Calculated properties

antifluorite Li₂S (#225)
functional: r2SCAN+rVV10
formation energy: -1.51 eV per atom
observed: formation enthalpy = -441.4 kJ/mol (298.15 K)

CdNpO4 (Cmmm)
functional: DFT (r2SCAN)
formation energy: -2.48 eV per atom

Al₃Sc₅ (#12)
functional: DFT (r2SCAN)
formation energy: -0.34 eV per atom

TiSn4O10 (P-1)
functional: DFT (r2SCAN)
formation energy: -2.14 eV per atom

GaPd₂Te (#14)
functional: r2SCAN+rVV10
formation energy: -0.50 eV per atom

Sc₄SiSe₃ (#139)
functional: DFT (r2SCAN)
formation energy: -1.62 eV per atom

Cu₃Y₇Te₁₂ (#1)
functional: r2SCAN+rVV10
formation energy: -1.34 eV per atom

LiFeGe2O6 (C2/c)
functional: r2SCAN+U
formation energy: -1.94 eV per atom

W₂Ti₂C₃ (#12)
functional: DFT (r2SCAN)
formation energy: -0.58 eV per atom

KVHP₂O₈ (#7)
functional: r2SCAN+U
formation energy: -2.31 eV per atom

AlSe (#194)
functional: DFT (r2SCAN)
formation energy: -0.84 eV per atom

Sn₂O₃ (#148)
functional: hybrid DFT (HSE06)
formation energy: -1.47 eV per atom

CaBe2Ge2-type Ni₂PrAs₂
functional: DFT (r2SCAN)
formation energy: -0.88 eV per atom

RuBaO₄ (#88)
functional: DFT (r2SCAN)
formation energy: -1.81 eV per atom

CoSbTe (P2/m)
functional: r2SCAN+rVV10
formation energy: -0.16 eV per atom

kravtsovite (Ag₂PdS)
functional: r2SCAN+rVV10
formation energy: -0.20 eV per atom